Computed values

amorphous HfO2 surface with an OH density of 6.7 nm⁻², tetrakis(dimethylamido)hafnium adsorbed on a full inhibitor layer of pinacolborane (bound by HBpin + H* → BC6H12O2* + H2; 3.3 per nm²), 1.19 nm² supercell, gas pressure 10 Pa; transition-state theory on ωB97M-V//r²SCAN+rVV10 (remark: not checked against measurements; one patch of a glass that a learned potential made; with estimated vibrations); log10 of the equilibrium site occupancy (fraction of sites) by the intact molecule at 250 °C, neglecting reactions: -8.7